Computed values

Q: What does r2SCAN+rVV10//rev-vdW-DF2 give for the reaction NH3* → NH2* + H* on Ru(0001) precovered with 1.9 (MeCp) per nm² (1.59 nm² cell) (remark: the same calculation in rev-vdW-DF2 missed its lab check on clean surfaces' barriers; any barrier to entering the layer is left out)?
A: The transition-state energy relative to the gas-phase reactant is 0.16 eV.

Q: What does RPBE//rev-vdW-DF2 give for the decomposition of surface-bound CH₃CH₂I to surface-bound CH₂CH₂I and H on Rh(111) with 5.0 coadsorbed I atoms per nm² (cell cross-section 1.01 nm^2)?
A: The transition-state energy relative to the gas-phase reactant is 2.24 eV and the ΔΔE_TS (covered − clean, each vs. gas phase) is 2.30 eV.

Task: estimate the optB88-vdW//rev-vdW-DF2 result for the decomposition of surface-bound HCHO to surface-bound CH₂ and O on Mo(110) with 6.2 coadsorbed Br atoms per nm² (cell cross-section 1.12 nm^2) (remark: the same calculation in rev-vdW-DF2 missed its lab check on clean surfaces' barriers; any barrier to entering the layer is left out).
Answer: transition-state energy relative to the gas-phase reactant -1.42 eV

Q: What does rev-vdW-DF2 give for the reaction Ir(MeCp)(chd)* → Ir(chd)* + (MeCp)* on Ir(211) precovered with 5.5 H per nm² (1.82 nm² cell, chd: 1,3-cyclohexadiene) (remark: this method missed its lab check on clean surfaces' barriers)?
A: The transition-state energy relative to the gas-phase reactant is -3.38 eV.